Crystal; Method; Remark; Electron barrier height [eV]; Hole barrier height [eV]
Y3Si5 contact to Si(100), with segregated Se; r²SCAN with HSE06 band edges; this method failed its lab check; 0.40; 0.72
P63/mmc Ta3AlC2(0001) on R-3m KLaO2(10-14); r²SCAN+rVV10 with HSE06 band edges; this method failed a lab check: a barrier's change between two metals on one substrate; 1.27; 3.86
C2/m NbAs2(001) on I-42d ZnGeAs2(110); r²SCAN+rVV10 with HSE06 band edges; this method failed a lab check: a barrier's change between two metals on one substrate; 0.88; 0.14
cubic InSb(100) with a hexagonal WC(10-10) overlayer; r²SCAN+rVV10 with HSE06 band edges; this method failed a lab check: a barrier's change between two metals on one substrate; -0.06; 0.14
TaSi2 contact to Si(100), with segregated P; r²SCAN with HSE06 band edges; this method failed its lab check; 0.56; 0.56
monoclinic As2S3(010) with a B2 YAg(110) overlayer; r²SCAN+rVV10 with HSE06 band edges; this method failed a lab check: a barrier's change between two metals on one substrate; 1.18; 1.52
MoAl5 on AlGaN2(000-1); r²SCAN with HSE06 band edges; this method failed its lab check; 1.05; 3.14
orthorhombic TaVO5(100) with an orthorhombic Pd3B(010) overlayer; r²SCAN+rVV10 with HSE06 band edges; this method failed a lab check: a barrier's change between two metals on one substrate; 0.01; 3.48